{"formula": "2-atom In cluster on α-cristobalite SiO2(101) at 4.9 F nm⁻²", "case": "most stable flat-lying geometry", "xc": "r²SCAN+rVV10", "min. d(In–In), intracluster [Å]": 3.00, "nearest-neighbor distance to a surface F atom [Å]": 3.10, "net Bader charge of the cluster [e]": 0.12, "net Hirshfeld spin moment of the cluster [μB]": 1.8, "cluster–support adhesion energy, E_adh (gas-phase cluster fixed in the adsorbed geometry as reference, positive for binding) [eV]": 0.35}